DFT results

compound, symmetry, theory, remark, result
Ba3PbCu4Te8, "I4mm, tetragonal", r2SCAN, -, electronic density of states near the Fermi level (within about 0.4 eV) 0.254 states/eV per atom
molybdenum digermanide, "P6_222, hexagonal", LDA, doubtful, n(589 nm) 5.045